Computed values

Calculations on TaMo [Cmmm] with PET-MAD-S 1.6 (machine-learned potential) (remark: without LO-TO splitting) yield a highest zone-center phonon frequency of 188 cm-1.
Calculations on FePt9 [P-6m2] with EAM (force field) (remark: without LO-TO splitting) yield a highest zone-center phonon frequency of 251 cm-1.